First-principles data

We ran HISS on hydrogen interstitial close to the amorphous SiO2/amorphous InGaZnO4 interface (0.6 Å into the amorphous SiO2 from interface 2, bonded to 1 O at charge +1, bonded to 1 Si at charge -1, Fermi level at the VBM of amorphous InGaZnO4, against H2 molecules) (remark: one site in one model; not checked against measurements) and found that its ΔE_f, charge state +1 is -3.69 eV.

We ran PBE0-D3(BJ)//ωB97X-D3(BJ) on the gas-phase formation of TaHI4 and Al(CH3)2I from TaI5 and AlH(CH3)2 via ligand exchange (remark: not checked against measurements) and found that its reaction enthalpy ΔH_r (298 K) is -63.7 kJ mol⁻¹.

When a freestanding Hf0.5Zr0.5O2 membrane with (001) faces and 2 cation layers, derived from the monoclinic P21/c polymorph (Hf and Zr in alternate planes, in-plane lattice relaxed, with areas as cut, bare) is calculated with r2SCAN+rVV10 (remark: not checked against measurements; the film left that phase as it relaxed, and what it became depends on the search), the lower principal in-plane strain from the bulk's lattice (positive if tensile) is -10.41 %, the higher principal in-plane strain from the bulk's lattice (positive if tensile) is 7.68 % and the energy gained by relaxing the in-plane lattice is 877.8 meV per cation.

We ran LAK on cubic strontium palladium oxide (SrPd3O4) (space group No. 223) (r2SCAN structure) (remark: it has a gap, or nearly one, in some functional, so may be no metal) and found that its specific Sharvin conductance, (001) plane is 0.0546 ×10¹⁵ S/m², its specific Sharvin conductance, (110) plane is 0.0563 ×10¹⁵ S/m² and its specific Sharvin conductance, (111) plane is 0.0563 ×10¹⁵ S/m².

When the surface reaction CH3CHCH_ads → CH3CCH_ads + H_ads on CoSi(100), Co/Si termination is calculated with optB88-vdW//rev-vdW-DF2 (remark: the same calculation in rev-vdW-DF2 missed its lab check; a much lower path may exist), the E_TS − E_IS, with the adsorbed reactant as initial state is 1.50 eV.

When the gas-phase dissociation SiH(OMe)3 → SiH(OMe)2 + OCH3 is calculated with CCSD(T)//ωB97X-D3(BJ) (remark: not checked against measurements), the 0 K bond dissociation energy is 5.30 eV.

We ran LDA + Kubo-Greenwood on PBEsol geometries on antisite disorder in AuAl (space group P21/m) (long-range order parameter 0.00, where 1 is ordered and 0 random, atoms at rest, averaged over directions) (remark: not checked against measurements; the perfect host distorts too; the lattice partly rebuilt itself on relaxing; a cell changed shape, which a film might not allow; not fully relaxed) and found that its residual resistivity ρ_0 is 87.2 μΩ-cm.

When the mean line of the regular O atoms inside the amorphous SiO2 in a stack of SiO2 on 4H-SiC(0001) and (000-1) is calculated with PBEsol ΔSCF on HSE06 geometries (remark: one small model of the interface), the O 1s XPS peak position in binding energy (4H-SiC VBM at zero, calibrated to one measured peak) is 531.48 eV.